Relaxed structures from a DFT study of one Bi atom on free-standing graphene with a four-atom hole (one C and its three neighbours) whose 6 rim atoms each carry one H

They can include metastable forms and reference structures, such as a clean host or a free molecule. Learned potentials proposed many of the starting structures, and made any amorphous part.

A slab (C68H6), relaxed in r2SCAN+rVV10:
74
Lattice="14.7285 0 0 -7.3642 12.7552 0 0 0 14" pbc="T T F"
H -5.623 12.399 5.617
C 2.594 0.108 6.085
H 0.407 1.683 6.055
C 2.522 1.49 6.344
C 1.307 2.203 6.355
C -3.665 12.087 6.472
C 4.921 0.023 6.733
C 3.715 2.165 6.705
C -3.694 10.654 6.654
C 4.923 1.44 6.789
C 1.228 3.536 6.785
C 9.809 8.503 6.841
C -4.933 9.933 6.791
C -2.473 9.941 6.802
H 6.177 11.623 6.809
C 3.686 3.563 6.881
C 2.453 4.261 6.917
C 11.036 6.382 6.947
C -3.692 7.799 6.866
C 8.585 7.787 6.935
C -2.467 8.515 6.886
C -1.236 10.643 6.9
C -1.233 12.062 6.904
C 7.352 0.014 7.046
C 7.353 1.431 7.046
C 6.137 2.142 6.951
C 6.131 3.557 6.995
C -0.01 4.231 7.038
C 4.906 4.266 6.993
C 7.354 4.263 7.033
C -2.467 5.671 7.022
C -0.011 5.653 7.041
C 7.353 5.675 7.02
C 9.808 5.674 6.986
C -1.239 6.379 7.029
C 8.583 6.376 6.977
C -1.24 7.802 6.984
C -0.012 8.512 7.041
C 7.352 8.467 6.992
C -0.012 9.933 7.042
C 7.35 9.876 6.978
C 6.135 10.566 7.004
C 8.564 10.565 6.954
C 8.569 2.142 7.137
C 8.576 3.556 7.081
C 9.801 4.265 7.079
C 2.445 5.671 7.052
C 4.898 5.675 7.068
C 1.217 6.379 7.05
C 3.67 6.382 7.111
C 6.123 6.376 7.055
C 1.217 7.801 7.092
C 6.12 7.787 7.069
H -6.215 11.624 7.138
C 11.021 3.563 7.197
C 12.254 4.261 7.16
C 3.67 7.8 7.178
C 2.444 8.515 7.173
C 4.897 8.504 7.171
C 4.909 9.933 7.205
C 1.212 10.643 7.179
C 1.21 12.061 7.181
C 9.787 0.022 7.34
C 9.784 1.44 7.292
C -1.249 3.536 7.288
C 2.451 9.941 7.255
C 10.993 2.163 7.37
C 3.674 10.653 7.376
C 3.649 12.083 7.572
C 12.189 1.485 7.714
C 13.403 2.198 7.704
C 12.125 0.098 7.947
H -0.423 1.676 7.993
H 5.627 12.38 8.383
